Simulation summary

Calculations on AgCrWS$_4$ in P2/m with MACE-MPA-0 (machine-learned potential) yield a lowest optical phonon at the zone centre (negative if imaginary) of -102.6 cm⁻¹.
Calculations on delafossite AgInO2 in R-3m with r²SCAN yield a lowest optical phonon at the zone centre (negative if imaginary) of 81.74 cm⁻¹.
With MACE-MPA-0 (machine-learned potential), we obtain for HfZr$_3$Cr$_2$N$_6$ in P$\bar{3}$m1 a lowest optical phonon at the zone centre (negative if imaginary) of 51.57 cm⁻¹.
With PET-OMat-S (machine-learned potential), we obtain for GaAlP$_2$ in R3m (under +2.4% shear between [0001] and [1$\bar{1}$00]) a lowest optical phonon at the zone centre (negative if imaginary) of 73.64 cm⁻¹.
Calculations on ZrTiN$_2$ in P4/mmm (uniaxial strain ε = +1% along [001]) with PET-OMat-S (machine-learned potential) yield a lowest optical phonon at the zone centre (negative if imaginary) of 214.6 cm⁻¹.
With SevenNet-0 (machine-learned potential), we obtain for CaRuO3 in Cmcm a lowest optical phonon at the zone centre (negative if imaginary) of 93.90 cm⁻¹.
With PBE+D3, we obtain for Bi$_3$Te$_2$S in P$\bar{3}$m1 (-2.4% isotropic strain within the (0001) plane) a lowest optical phonon at the zone centre (negative if imaginary) of 17.07 cm⁻¹.
With GGA-PBEsol, we obtain for HgMgSeTe in R3m a lowest optical phonon at the zone centre (negative if imaginary) of 29.70 cm⁻¹.